K3PS4 (Pnma) | HSE06 | computed bandgap: 4.03 eV
ZrGe2O6 (P42/mnm) | HSE06 | computed bandgap: 4.45 eV
tetragonal FeCu2I4 (I-42m, No. 121) | r2SCAN+rVV10 | computed bandgap: 0.71 eV
tetragonal GaZn7Ca2 (P-4m2, No. 115) | r²SCAN | computed bandgap: 0.00 eV
CuGeAsTe (Pmn21) | HSE06 | computed bandgap: 0.00 eV
cubic CsSbO3 (Fd-3m, No. 227) | HSE06 | computed bandgap: 1.94 eV
monoclinic LaYO4 (Cm, No. 8) | HSE06 | computed bandgap: 5.52 eV
orthorhombic Ga3Pt4La2 (Cmce, No. 64) | r²SCAN | computed bandgap: 0.00 eV